Calculated properties

crystal, space group, system, method, remark, result
Ru2Rh3Pt4, C2/m, "(100) surface, 16.4 Å film", HSE06, doubtful: it includes the strain energy of another functional's geometry, surface energy 2.97 J m⁻²
Li4Sr4BiSb3, #107, -, PET-MAD-S 1.6 (machine-learned potential), -, cell volume per atom 28.1 Å³ per atom
Pd4Cu3Al2, #164, "(10-10) facet, 10.9 Å slab", PBEsol, -, surface energy 1.94 J m⁻²
RhTaO4, #13, "(001) facet, 7.7 Å slab", BEEF-vdW, -, electron affinity χ 5.88 eV
Fe4Pt5Ni, #123, "Mn substitutional on Pt (Mn_Pt) (site 3 of 3), Mn doping level: 20%", r2SCAN, -, DOS within ~0.4 eV of EF 0.720 states/eV per atom; spin polarization around the Fermi energy -55.59 %; total spin magnetic moment of the cell 18.35 Bohr magnetons; largest on-site spin moment 3.608 Bohr magnetons
CaY2HfAs4, #10, "La substitutional on Ca (La_Ca), 1 in every 4 substituted", PBEsol, -, DOS within ~0.4 eV of EF 0.169 states/eV per atom
Cu2ZnSnS4, I-42m, "Re substituting for Cu, 1 in 8", r2SCAN, "doubtful: the moment doesn't fit the electron count, so bands are partly filled on this k-mesh", total spin magnetic moment of the cell 0.741 Bohr magnetons; largest on-site spin moment 0.265 Bohr magnetons
Ag2Cu4Al, #160, "(11-20) facet, 4.1 Å slab", PBEsol, -, DOS within ~0.2 eV of EF 0.397 states/eV per atom
Zr4C2TeSe, #187, "(11-20) facet, 8.7 Å slab", LDA, -, theoretical band gap 0.00 eV
MgCd5STe5, #156, -, HSE06, -, theoretical maximum gap around the Fermi energy 1.580 eV; theoretical E_gap (HOMO-LUMO) 1.580 eV
Fe6Ga2N, #123, "Cr substitutional on Fe (Cr_Fe) (12-fold site), 1 in every 24 substituted", PBEsol, -, DOS within ~0.4 eV of EF 0.962 states/eV per atom; spin polarization around the Fermi energy -17.57 %; total spin magnetic moment of the cell 32.19 Bohr magnetons; largest on-site spin moment 2.343 Bohr magnetons
Na5HCl3F, #8, -, PBEsol, -, CBM effective mass 0.72 mₑ
LaSeO3F, #11, -, HSE06, -, "theoretical direct gap Eg,dir 5.922 eV"
Ca4Bi2Sb, #122, "neutral Bi monovacancy (V_Bi), 28-atom supercell, elemental reference states", MS-PBEl, doubtful: it includes the strain energy of another functional's geometry, defect formation enthalpy ΔHf 0.56 eV
ScVP2O8, #12, -, PBEsol+DMFT, -, maximum dynamically screened moment of a d shell in the paramagnetic state 1.974 Bohr magnetons; largest unscreened (instantaneous) d-shell local moment 2.156 Bohr magnetons
Y4AuAg3, #123, "neutral Ag monovacancy (V_Ag) (site 1 of 2), calculated in a cell of 32 atoms", r2SCAN, -, DOS within ~0.4 eV of EF 0.692 states/eV per atom